DFT results

the reaction CHCHC* → CCHC* + H* on Ru(0001) by r2SCAN+rVV10//rev-vdW-DF2 (remark: the same calculation in rev-vdW-DF2 missed its lab check) → barrier height from the adsorbed reactant to the transition state 0.66 eV
the reaction MoCp(CO)2(NO)* → Mo(cyclo[CCHCHCHCH])(CO)2(NO)* + H* on Mo(110) precovered with 11.4 H per nm², 1.75 nm² cell by r2SCAN+rVV10//rev-vdW-DF2 (remark: the same calculation in rev-vdW-DF2 missed its lab check on clean surfaces' barriers; an adsorbed state may be short-lived; the barrier may be too high, as the path starts above the reactants' lowest state) → barrier height from the adsorbed reactant to the transition state 2.01 eV
IrF3* → IrF2* + F* on Ir(111) by optB88-vdW//rev-vdW-DF2 (remark: the same calculation in rev-vdW-DF2 missed its lab check) → barrier height from the adsorbed reactant to the transition state 0.57 eV
CCCC_ad → 2 C2_ad on Rh(111) by optB88-vdW//rev-vdW-DF2 (remark: the same calculation in rev-vdW-DF2 missed its lab check) → barrier height from the adsorbed reactant to the transition state 1.56 eV